We ran r²SCAN on Hf incorporated on the Ba sublattice (next to 2 Ag and 10 Ga) in Ga₃AgBa₂ (space group Fmmm) (substituted fraction x = 1/8) and found that its density of states within about 0.4 eV of the Fermi level is 0.464 states/eV per atom.